DFT (r2SCAN) gives MnFe4 intermetallic (C2/m) a density of states within about 0.2 eV of the Fermi level of 1.062 states/eV per atom, a spin polarisation near the Fermi level of -1.71 % and a largest spin moment on one atom of 2.852 μB.
OFR2 predicts that TaRu2In intermetallic (Fm-3m) (remark: doubtful: the average over energy may be far from the value at the Fermi level itself, and can even change the other way) has a density of states within about 0.2 eV of the Fermi level of 0.153 states/eV per atom.
DFT (PBEsol) predicts that Nb5Cr intermetallic (Cmmm) (under biaxial strain of -1% in the (001) plane) has a density of states within about 0.2 eV of the Fermi level of 1.244 states/eV per atom, an energy relative to the unstrained cell of 2.810 meV/atom and a mean in-plane stress, positive in tension of -2.732 GPa.
TM predicts that BaSr2Ca3 (P4/mmm) (+2% biaxial strain in the (100) plane) has a density of states within about 0.2 eV of the Fermi level of 1.621 states/eV per atom.
WC predicts that CdZn2Bi2 intermetallic (P-3m1) has a density of states within about 0.2 eV of the Fermi level of 0.331 states/eV per atom.
DFT (r2SCAN) predicts that Ti2ScN (R-3m) (on the lattice of Ti2GaN) has a density of states within about 0.2 eV of the Fermi level of 0.854 states/eV per atom, a mean Fermi velocity of 2.581 10⁵ m/s, a shear modulus (Hill average) of 70.00 GPa, a Young's modulus (Hill average) of 187.0 GPa, an elastic constant C11 of 361.9 GPa and an elastic constant C12 of 102.4 GPa.
hybrid DFT (HSE06) predicts that IrCu (Pm-3m) has a density of states within about 0.2 eV of the Fermi level of 0.416 states/eV per atom, a spin polarisation near the Fermi level of -22.05 % and a largest spin moment on one atom of 0.975 μB.
r2SCAN+SOC gives CaLa2Ag6 intermetallic (P6/mmm) (uniaxial strain ε = -1.6% along [11-20]) a density of states within about 0.2 eV of the Fermi level of 0.699 states/eV per atom.
hybrid DFT (HSE06) predicts that Pt2Al3 intermetallic (P63/mmc) has a density of states within about 0.2 eV of the Fermi level of 0.348 states/eV per atom.
hybrid DFT (HSE06) predicts that Co2Ag3Al3 intermetallic (P4/mmm) has a density of states within about 0.2 eV of the Fermi level of 0.203 states/eV per atom, a spin polarisation near the Fermi level of 0.79 % and a largest spin moment on one atom of 1.702 μB.
DFT (r2SCAN) predicts that ZrTiPd2 intermetallic (P4/mmm) (under biaxial strain of -1% in the (001) plane) has a density of states within about 0.2 eV of the Fermi level of 0.844 states/eV per atom, a mean Fermi velocity of 4.004 10⁵ m/s, an energy relative to the unstrained cell of 1.940 meV/atom and a mean in-plane stress, positive in tension of -1.863 GPa.
HISS gives platinum lead germanide (Pt5PbGe) (P4/mmm) a density of states within about 0.2 eV of the Fermi level of 0.106 states/eV per atom, a shear modulus (Hill average) of 73.09 GPa, a Young's modulus (Hill average) of 196.4 GPa, an elastic constant C11 of 292.4 GPa, an elastic constant C12 of 199.8 GPa and an elastic constant C13 of 151.6 GPa.
rev-vdW-DF2 predicts that VSn2SSe5 (P3m1) has a density of states within about 0.2 eV of the Fermi level of 0.367 states/eV per atom, a spin polarisation near the Fermi level of 68.55 % and a largest spin moment on one atom of 1.351 μB.
v2-sregTM gives platinum copper silicide (Pt2CuSi) (Fmmm) a density of states within about 0.2 eV of the Fermi level of 0.277 states/eV per atom.
TASK predicts that Pt5NiZn4 intermetallic (P4/mmm) has a density of states within about 0.2 eV of the Fermi level of 0.458 states/eV per atom, a spin polarisation near the Fermi level of -47.60 % and a largest spin moment on one atom of 0.980 μB.
DFT (PBEsol) gives Au4AgCuAl2 intermetallic (R-3m) (shear strain of +2.25% between the [11-20] and [1-100] directions) a density of states within about 0.2 eV of the Fermi level of 0.258 states/eV per atom, an energy relative to the unstrained cell of 1.089 meV/atom and a shear stress of 1.008 GPa.